Simulation summary

Within r2SCAN+rVV10, a-In0.68Ge0.19Zn0.13O1.53 (remark: a learned potential made the glass) is found to have an average Born effective charge of Ge of 3.45 e, an average Born effective charge of In of 3.27 e, an average Born effective charge of O of -2.06 e and an average Born effective charge of Zn of 2.18 e. Within r2SCAN+rVV10, a-Se0.67Ge0.33 (remark: a learned potential made the glass) is found to have an average Born effective charge of Ge of 2.33 e and an average Born effective charge of Se of -1.15 e. Within r2SCAN+rVV10, amorphous Sb20Ge14Se50Te16 (remark: a learned potential made the glass) is found to have an average Born effective charge of Ge of 2.49 e, an average Born effective charge of Sb of 2.87 e, an average Born effective charge of Se of -1.67 e and an average Born effective charge of Te of -0.54 e. a-Si0.5K0.3B0.2O1.45 was studied in r2SCAN+rVV10 (remark: a learned potential made the glass; the cells have voids), where its average Born effective charge of B equals 1.92 e, its average Born effective charge of K equals 1.17 e, its average Born effective charge of O equals -1.54 e and its average Born effective charge of Si equals 3.02 e. a-Se0.5Te0.33Ge0.17 was studied in r2SCAN+rVV10 (remark: a learned potential made the glass), where its average Born effective charge of Ge equals 2.56 e, its average Born effective charge of Se equals -1.20 e and its average Born effective charge of Te equals 0.50 e. amorphous hafnium zirconium aluminum oxynitride (Zr/(Hf+Zr+Al) = 0.34, Al/(Hf+Zr+Al) = 0.16, N/(N+O) = 0.23) was studied in r2SCAN+rVV10 (remark: a learned potential made the glass), where its average Born effective charge of Al equals 2.96 e, its average Born effective charge of Hf equals 4.88 e, its average Born effective charge of N equals -3.15 e, its average Born effective charge of O equals -2.56 e and its average Born effective charge of Zr equals 5.10 e. a-Ge0.1Te0.9Ox was studied in r2SCAN+rVV10 (remark: a learned potential made the glass), where its average Born effective charge of Ge equals 4.17 e, its average Born effective charge of O equals -2.19 e and its average Born effective charge of Te equals 4.40 e. Within r2SCAN+rVV10, a-Zn0.78Si0.22O1.22 (remark: a learned potential made the glass) is found to have an average Born effective charge of O of -1.89 e, an average Born effective charge of Si of 3.15 e and an average Born effective charge of Zn of 2.07 e. Within r2SCAN+rVV10, amorphous Ti58Nb19Al14La9 oxide (remark: a learned potential made the glass) is found to have an average Born effective charge of Al of 3.40 e, an average Born effective charge of La of 4.54 e, an average Born effective charge of Nb of 6.00 e, an average Born effective charge of O of -2.52 e and an average Born effective charge of Ti of 5.08 e. a-Si0.43Y0.26Zr0.24B0.07O1.84 was studied in r2SCAN+rVV10 (remark: a learned potential made the glass), where its average Born effective charge of B equals 2.34 e, its average Born effective charge of O equals -2.03 e, its average Born effective charge of Si equals 3.38 e, its average Born effective charge of Y equals 3.77 e and its average Born effective charge of Zr equals 4.73 e. amorphous Sb35Ge7S50Se8 was studied in r2SCAN+rVV10 (remark: a learned potential made the glass), where its average Born effective charge of Ge equals 2.74 e, its average Born effective charge of S equals -1.95 e, its average Born effective charge of Sb equals 2.63 e and its average Born effective charge of Se equals -1.75 e. amorphous Zn32Al25In25Zr18 oxide was studied in r2SCAN+rVV10 (remark: a learned potential made the glass), where its average Born effective charge of Al equals 2.79 e, its average Born effective charge of In equals 3.24 e, its average Born effective charge of O equals -2.15 e, its average Born effective charge of Zn equals 2.12 e and its average Born effective charge of Zr equals 4.83 e. Within r2SCAN+rVV10, a-Ge0.5Zn0.4Al0.1O1.55 (remark: a learned potential made the glass) is found to have an average Born effective charge of Al of 2.85 e, an average Born effective charge of Ge of 3.44 e, an average Born effective charge of O of -1.86 e and an average Born effective charge of Zn of 2.20 e. a-B0.56Si0.44O1.72 was studied in r2SCAN+rVV10 (remark: a learned potential made the glass), where its average Born effective charge of B equals 2.22 e, its average Born effective charge of O equals -1.56 e and its average Born effective charge of Si equals 3.27 e. amorphous silicon magnesium oxynitride (Mg/(Si+Mg) = 0.13, N/(N+O) = 0.43) was studied in r2SCAN+rVV10 (remark: a learned potential made the glass), where its average Born effective charge of Mg equals 2.07 e, its average Born effective charge of N equals -2.17 e, its average Born effective charge of O equals -1.85 e and its average Born effective charge of Si equals 3.21 e. Within r2SCAN+rVV10, amorphous Zn54Ga29Al17 oxide (remark: a learned potential made the glass) is found to have an average Born effective charge of Al of 2.73 e, an average Born effective charge of Ga of 2.83 e, an average Born effective charge of O of -1.96 e and an average Born effective charge of Zn of 2.07 e.